At the DD-PBE0 level, interstitial H in a non-crystalline In-Ga-Zn mixed oxide (In:Ga:Zn = 1:1:2 by moles of metal) (remark: a learned potential made the glass; not checked against measurements) shows a standard deviation over sites of the transition level (+1/-1, counting only the hydride at -1) of 0.20 eV.
At the DD-PBE0 level, oxygen vacancy (V_O) in amorphous indium gallium zinc oxide with In:Ga:Zn = 1:1:4 (remark: a learned potential made the glass; not checked against measurements; some of its traps are shallow in r2SCAN, and may ionise in a larger cell) shows a standard deviation over sites of the transition level (+2/0) of 0.37 eV, a standard deviation over sites of the transition level (+2/0, after any downhill hop at each charge) of 0.33 eV and a standard deviation over sites of the transition level (+2/0, with both charges kept at one site) of 0.24 eV.
According to HSE06 (relaxed in HSE06), one H trapped in an O vacancy in amorphous InGaZnO4 (remark: a learned potential made the glass; not checked against measurements; the RPA puts such levels lower in energy; leaves out sites that trap nothing; some of its traps are shallow in r2SCAN, and may ionise in a larger cell) has a standard deviation over sites of the transition level (+1/-1) of 0.24 eV and a standard deviation over sites of the transition level (+1/-1, after any downhill hop at each charge) of 0.25 eV.
At the r²SCAN level, interstitial hydrogen in amorphous indium zinc oxide (In:Zn = 1:1) (remark: a learned potential made the glass; not checked against measurements; the RPA puts such levels lower in energy; some of its traps are shallow in r2SCAN, and may ionise in a larger cell) shows a standard deviation over sites of the transition level (+1/-1) of 0.25 eV, a standard deviation over sites of the transition level (+1/-1, after any downhill hop at each charge) of 0.25 eV and a standard deviation over sites of the transition level (+1/-1, counting only the hydride at -1) of 0.18 eV.
According to HSE06 (relaxed in HSE06), interstitial H in a non-crystalline In-Ga-Zn mixed oxide (In:Ga:Zn = 2:3:1 by moles of metal) (remark: a learned potential made the glass; not checked against measurements; the RPA puts such levels lower in energy) has a standard deviation over sites of the transition level (+1/-1, counting only the hydride at -1) of 0.24 eV.
According to HSE06 (relaxed in HSE06), interstitial hydrogen in amorphous gallium zinc oxide (Ga:Zn = 1:1) (remark: a learned potential made the glass; not checked against measurements; the RPA puts such levels lower in energy; some of its traps are shallow in r2SCAN, and may ionise in a larger cell) has a standard deviation over sites of the transition level (+1/-1) of 0.15 eV and a standard deviation over sites of the transition level (+1/-1, after any downhill hop at each charge) of 0.14 eV.
According to HSE06 (relaxed in HSE06), the V_O+H complex in a-GaZnO with Ga:Zn = 1:5 (remark: a learned potential made the glass; not checked against measurements; the RPA puts such levels lower in energy; some of its traps are shallow in r2SCAN, and may ionise in a larger cell) has a standard deviation over sites of the transition level (+1/-1) of 0.21 eV and a standard deviation over sites of the transition level (+1/-1, after any downhill hop at each charge) of 0.22 eV.
At the HSE06 (relaxed in HSE06) level, chlorine incorporated in place of oxygen in an amorphous oxide of In, Ga and Zn in the atomic ratio 1:3:2 (remark: a learned potential made the glass; not checked against measurements; some of its traps are shallow in r2SCAN, and may ionise in a larger cell) shows a standard deviation over sites of the transition level (+1/-1) of 0.29 eV.
According to DD-PBE0, interstitial H in amorphous In-Ga-Zn oxide (In:Ga:Zn = 1:4:1) (remark: a learned potential made the glass; not checked against measurements; some of its traps are shallow in r2SCAN, and may ionise in a larger cell) has a standard deviation over sites of the transition level (+1/-1) of 0.18 eV and a standard deviation over sites of the transition level (+1/-1, after any downhill hop at each charge) of 0.17 eV.
According to HSE06, interstitial O in a non-crystalline In-Ga-Zn mixed oxide (In:Ga:Zn = 2:1:3 by moles of metal) (remark: a learned potential made the glass; not checked against measurements, and a related check on crystals missed) has a standard deviation over sites of the transition level (0/-2) of 0.29 eV and a standard deviation over sites of the transition level above valence band (0/-2) of 0.26 eV.
At the HSE06 (relaxed in HSE06) level, fluorine incorporated in place of oxygen in an amorphous In-Zn-O network (In-to-Zn ratio of 1 to 2) (remark: a learned potential made the glass; not checked against measurements; some sites trap no further electrons; some of its traps are shallow in r2SCAN, and may ionise in a larger cell) shows a standard deviation over sites of the transition level (+1/-1) of 0.42 eV.
At the HSE06 level, N on O's site in amorphous In-Ga-Zn oxide (In:Ga:Zn = 3:1:1) (remark: a learned potential made the glass; not checked against measurements, and a related check on crystals missed) shows a standard deviation over sites of the transition level (+1/-1) of 0.32 eV and a standard deviation over sites of the transition level above valence band (+1/-1) of 0.29 eV.
At the HSE06 level, oxygen vacancy (V_O) in amorphous indium gallium zinc oxide with In:Ga:Zn = 3:1:2 (remark: a learned potential made the glass; not checked against measurements; the RPA puts such levels lower in energy; leaves out sites that trap nothing; some of its traps are shallow in r2SCAN, and may ionise in a larger cell) shows a standard deviation over sites of the transition level (+2/0) of 0.30 eV, a standard deviation over sites of the transition level (+2/0, after any downhill hop at each charge) of 0.32 eV and a standard deviation over sites of the transition level (+2/0, with both charges kept at one site) of 0.35 eV.
At the HSE06 level, H_O (one H on an O site) in amorphous In-Ga-Zn oxide with In:Ga:Zn = 2:1:2 (remark: a learned potential made the glass; not checked against measurements; the RPA puts such levels lower in energy; leaves out sites that trap nothing; some of its traps are shallow in r2SCAN, and may ionise in a larger cell) shows a standard deviation over sites of the transition level (+1/-1) of 0.18 eV and a standard deviation over sites of the transition level (+1/-1, after any downhill hop at each charge) of 0.24 eV.
According to HISS, two H at a single O vacancy site in amorphous In Ga oxide with In and Ga in the atomic ratio 1:1 (remark: a learned potential made the glass; not checked against measurements) has a standard deviation over sites of the transition level (+2/0) of 0.25 eV and a standard deviation over sites of the transition level (+2/0, after any downhill hop at each charge) of 0.28 eV.
According to HISS, interstitial H in a non-crystalline In-Ga-Zn mixed oxide (In:Ga:Zn = 4:2:3 by moles of metal) (remark: a learned potential made the glass; not checked against measurements) has a standard deviation over sites of the transition level (+1/-1, counting only the hydride at -1) of 0.25 eV.